DFT results

At the r²SCAN+rVV10 level, the reaction Ta-N + HBr → Ta-Br + H-N of one molecule with one Ta-N bond in a-Ta3N5 (isolated glass, no molecule, typical Ta–N bond 2.12 Å, attacked Ta with 6 N, leaving N bonded to 4 Ta, angles to the bond 88°, 99° and 171°) (remark: a learned potential made the glass) shows a Bader charge of the attacked Ta of 2.62 e and a Bader charge of the leaving N of -1.54 e.